DFT results

PET-OMat-S (machine-learned potential) predicts that FeRhNi₂ (P4/mmm) has a lowest zone-centre optic mode frequency (negative when imaginary) of 161.8 cm⁻¹.
PBEsol predicts that InMn₂Rh₃ (P4/mmm) (-1.6% [001] uniaxial strain) has a net spin moment of 1.37 μB/atom.